Computed values

CdHgSSe (P3m1), -3% biaxial strain in the (0001) plane, other dimensions held / B3LYP / theoretical smallest direct gap 1.102 eV
BaRu2P2 (I4/mmm), on the lattice of BaRu2As2 / DFT-r2SCAN / density of states within about 0.2 eV of the Fermi level 0.321 states/eV per atom
AuCuSn₈ (C222, orthorhombic), uniaxial [100] strain of +1% / optB88-vdW / energy relative to the unstrained cell 0.490 meV/atom / uniaxial stress, positive in tension 0.492 GPa
CoPdCu (P-3m1) / EAM (force field) / elastic constant C44 41.38 GPa / Poisson's ratio (Hill average) 0.361 / longitudinal speed of sound in a polycrystal 4.693 km/s / transverse speed of sound in a polycrystal 2.191 km/s / elastic Debye temperature 313.7 K
MoSn₃S₈ (R3̄m, rhombohedral) / DFT-HSE06 (remark: doubtful: a missing or small moment may come from starting with too little spin, or none) / largest spin moment on one atom 0.022 μB
Ga₂Al₃N₄As (Imm2, orthorhombic) / DFT (LDA) / density of states within about 0.2 eV of the Fermi level 0.119 states/eV per atom
B20 CoSi (P2₁3, cubic), (001)-plane biaxial strain: +3.6%, cell clamped out of plane / MACE-MPA-0 (machine-learned potential) / lowest optical phonon at the zone centre (negative if imaginary) 122.1 cm⁻¹
RuFe3C4 (R3) / DFT-PBE / theoretical smallest direct gap 0.473 eV
HfIr3Rh3As4 (Amm2), +1% biaxial strain in the (100) plane / DFT-PBE / lattice constant a 3.689 Å / lattice constant b 7.387 Å / lattice constant c 12.94 Å / density 12.84 g/cm³ / mean distance to the nearest neighbour 2.490 Å / shortest distance from Ir to its first shell of neighbours 2.396 Å
LiTl3Ga3Bi (P4mm) / DFT-PBEsol / formation energy -0.04 eV per atom
VTaSe₄ (P6̄m2, hexagonal), under biaxial strain of +0.8% in the (0001) plane / DFT-r2SCAN / density of states within about 0.2 eV of the Fermi level 0.480 states/eV per atom / spin polarisation near the Fermi level 17.13 % / largest spin moment on one atom 1.166 μB
Mg₂MnSe₃ (C2/m, monoclinic), under biaxial strain of +1% in the (100) plane / DFT-PBEsol / magnetic moment 0.00 μB per atom
NaInO (F4̄3m, cubic) / r2SCAN+D3(BJ) (remark: doubtful) / density of states within about 0.2 eV of the Fermi level 0.078 states/eV per atom
CoNi₃Cu₂Sn₂ (Pm, monoclinic), (010)-plane biaxial strain: +2.4%, cell clamped out of plane / DFT-PBEsol (remark: doubtful) / largest spin moment on one atom 0.625 μB
SnGeS₂Se₂, freestanding sheet / PBE+D3(BJ) (remark: doubtful) / ionization energy 5.76 eV
ordered W₀.₃₇₅Mo₀.₆₂₅ (Cmm2, orthorhombic) / DFT-r2SCAN / theoretical band gap 0.00 eV